First-principles data

Zn2SnO4 (zinc tin oxide) in Imma / HSE / mass per unit volume 6.348 g/cm³ / mean nearest-neighbour (NN) spacing 1.999 angstrom / lattice parameter along the a axis 6.091 angstrom / unit-cell edge length b 12.41 angstrom / lattice parameter c 8.679 angstrom / average distance d_avg from Sn to the 4 nearest atoms 1.958 angstrom; vs experiment: Zn2SnO4 (spinel, Fd-3m): density = 6.393 g/cm³ (X-ray density)
RbS3Br in R3m / r²SCAN / mass per unit volume 2.581 g/cm³ / mean nearest-neighbour (NN) spacing 2.547 angstrom / lattice parameter along the a axis 7.521 angstrom / lattice parameter c 10.30 angstrom / first-shell ⟨d⟩ at the S site 2.097 angstrom
AgMgRhH6 in F-43m / r²SCAN / mass per unit volume 5.199 g/cm³ / mean nearest-neighbour (NN) spacing 1.809 angstrom / lattice parameter along the a axis 6.754 angstrom / ⟨d⟩ from the Ag site to its 12 NNs 2.388 angstrom
Sr4Ca2P3At3 in C2/m / r²SCAN / mass per unit volume 4.636 g/cm³ / mean nearest-neighbour (NN) spacing 3.093 angstrom / lattice parameter along the a axis 7.769 angstrom / unit-cell edge length b 13.46 angstrom / lattice parameter c 8.332 angstrom / cell angle beta (conventional cell) 108.4 deg
SnTeSe in P1 / rVV10 / mass per unit volume 6.093 g/cm³ / mean nearest-neighbour (NN) spacing 2.899 angstrom / lattice parameter along the a axis 7.066 angstrom / unit-cell edge length b 7.073 angstrom / lattice parameter c 7.160 angstrom / average distance d_avg from Se to the 3 nearest atoms 2.865 angstrom
Cd2Be3S2Te3 in R3m / r²SCAN / mass per unit volume 4.873 g/cm³ / mean nearest-neighbour (NN) spacing 2.447 angstrom / lattice parameter along the a axis 4.034 angstrom / lattice parameter c 50.68 angstrom / ⟨d⟩ from the Be site to its 4 NNs 2.439 angstrom
Au-In compound AuIn in Pnma / GGA-PBEsol / mass per unit volume 12.48 g/cm³ / mean nearest-neighbour (NN) spacing 2.798 angstrom / lattice parameter along the a axis 6.972 angstrom / unit-cell edge length b 3.843 angstrom / lattice parameter c 6.194 angstrom / ⟨d⟩ from the In site to its 8 NNs 2.970 angstrom
Cd2Be5Te7 (cadmium beryllium telluride) in R3m / r²SCAN / mass per unit volume 5.314 g/cm³ / mean nearest-neighbour (NN) spacing 2.493 angstrom / lattice parameter along the a axis 4.156 angstrom / lattice parameter c 72.89 angstrom / ⟨d⟩ from the Be site to its 4 NNs 2.499 angstrom
Rb2AgZrOF5 in I4mm / r²SCAN / mass per unit volume 4.438 g/cm³ / mean nearest-neighbour (NN) spacing 2.241 angstrom / lattice parameter along the a axis 6.508 angstrom / lattice parameter c 8.499 angstrom / ⟨d⟩ from the Ag site to its 6 NNs 2.447 angstrom
Sr2AgAu4Sb3 (strontium silver gold antimonide) in P-4m2 / r²SCAN / mass per unit volume 9.590 g/cm³ / mean nearest-neighbour (NN) spacing 2.882 angstrom / lattice parameter along the a axis 4.670 angstrom / lattice parameter c 11.41 angstrom / ⟨d⟩ from the Sr site to its 16 NNs 3.622 angstrom
NbAu in P4/mmm / r²SCAN / mass per unit volume 13.82 g/cm³ / mean nearest-neighbour (NN) spacing 2.897 angstrom / lattice parameter along the a axis 2.897 angstrom / lattice parameter c 4.149 angstrom / ⟨d⟩ from the Au site to its 12 NNs 2.909 angstrom
Ca2RuRhGe2 (calcium ruthenium rhodium germanide) in P-4m2 / GGA-PBEsol / mass per unit volume 5.955 g/cm³ / mean nearest-neighbour (NN) spacing 2.658 angstrom / lattice parameter along the a axis 4.221 angstrom / lattice parameter c 6.721 angstrom / ⟨d⟩ from the Ca site to its 8 NNs 3.059 angstrom
Ca-Pd-Ga compound CaPdGa6 in P4/mmm / r²SCAN / mass per unit volume 6.247 g/cm³ / mean nearest-neighbour (NN) spacing 2.618 angstrom / lattice parameter along the a axis 4.314 angstrom / lattice parameter c 8.069 angstrom / first-shell ⟨d⟩ at the Ga site 2.755 angstrom
ordered Ta0.75Nb0.25As in C2 / r²SCAN / mass per unit volume 11.16 g/cm³ / mean nearest-neighbour (NN) spacing 2.612 angstrom / lattice parameter along the a axis 4.875 angstrom / unit-cell edge length b 11.71 angstrom / lattice parameter c 4.875 angstrom / cell angle beta (conventional cell) 90.08 deg
LuAsTe in P4/nmm / GGA-PBEsol / mass per unit volume 9.101 g/cm³ / mean nearest-neighbour (NN) spacing 2.924 angstrom / lattice parameter along the a axis 3.966 angstrom / lattice parameter c 8.756 angstrom / ⟨d⟩ from the Lu site to its 9 NNs 3.016 angstrom
Sc-Ir-Ga compound Sc3IrGa5 in P-62m / r²SCAN / mass per unit volume 7.181 g/cm³ / mean nearest-neighbour (NN) spacing 2.635 angstrom / lattice parameter along the a axis 6.635 angstrom / lattice parameter c 4.099 angstrom / ⟨d⟩ from the Sc site to its 15 NNs 3.117 angstrom